DFT results

According to DFT-r2SCAN, the Zr-Zr pair (Zr_{Al}–Zr_{Al}) in aluminum nitride (charge -2, atom: N with 2 Al at 1.78 Å and 2 Zr at 2.10 to 2.26 Å, 2.1 Å from the defect) has a ground-state Bader charge of N of -2.16 e and a defect-induced change in the Bader charge on nitrogen of 0.24 e.